First-principles data

## monoclinic ZrO2 (P21/c), vacant O site paired with substitutional La on the Zr site (VO–LaZr), charge 0, spin 1/2, on the O site with 3 Zr at a mean 2.09 Å, about C1 symmetry, nucleus: Zr with 7 O at 2.04 to 2.29 Å, 3.46 Å from the atom with the most spin
PBEsol on HSE06 geometries results
remark: not checked against measurements
quadrupole coupling eQVzz/h of ⁹¹Zr: -21.9 MHz

## HfZrO4 (Pc), W on Hf's site next to a vacancy of Zr, polar orthorhombic phase, Hf and Zr in alternate (001) planes, charge -1, spin 1/2, about C1 symmetry, nucleus: Zr with 7 O at 2.04 to 2.31 Å, 3.22 Å from the atom with the most spin
r2SCAN on HSE06 geometries results
remark: this charge is never the stable one; the sign means little, as η is near 1
quadrupole coupling eQVzz/h of ⁹¹Zr: 15.9 MHz

## zircon-type ZrSiO4, H at an interstitial site paired with substitutional F on the O site (H_i–F_O), charge +1, spin 1/2, about C1 symmetry, nucleus: Zr with 7 O at 2.12 to 2.49 Å and 1 F at 2.35 Å, with the most spin
DD-PBE0 on HSE06 geometries results
remark: not checked against measurements; this charge is never the stable one
quadrupole coupling eQVzz/h of ⁹¹Zr: 54.3 MHz